r2SCAN+rVV10 predicts that RbEuI3 (Cmcm) (at 300 K) has a lattice thermal conductivity of 0.49 W/(m K), an isotopically pure lattice thermal conductivity of 0.49 W/(m K), a lattice thermal conductivity in 100 nm grains of 0.44 W/(m K), a lattice thermal diffusivity of 0.52 mm²/s, an isochoric heat capacity of 0.94 MJ/(m³ K) and a heat capacity weighted anharmonic linewidth percent of frequency of 5.6.

r2SCAN predicts that AlAgGeS$_{4}$ (I$\bar{4}$, No. 82) (300 K) has a lattice thermal conductivity of 2.4 W/(m K), an isotopically pure lattice thermal conductivity of 2.4 W/(m K), a lattice thermal conductivity in 100 nm grains of 1.4 W/(m K), a lattice thermal diffusivity of 1.5 mm²/s, an isochoric heat capacity of 1.60 MJ/(m³ K) and a heat capacity weighted anharmonic linewidth percent of frequency of 3.1.

r2SCAN gives GaInMgS$_{4}$ (I$\bar{4}$, No. 82) (300 K) a lattice thermal conductivity of 8.2 W/(m K), an isotopically pure lattice thermal conductivity of 8.3 W/(m K), a lattice thermal conductivity in 100 nm grains of 4.1 W/(m K), a lattice thermal diffusivity of 5.2 mm²/s, an isochoric heat capacity of 1.57 MJ/(m³ K) and a heat capacity weighted anharmonic linewidth percent of frequency of 0.93.

r2SCAN+rVV10 predicts that BaGa2Te2S2 (Cccm) (at 300 K) has a lattice thermal conductivity (a) of 2.4 W/(m K), a lattice thermal conductivity (b) of 1.2 W/(m K) and a lattice thermal conductivity (c) of 0.96 W/(m K).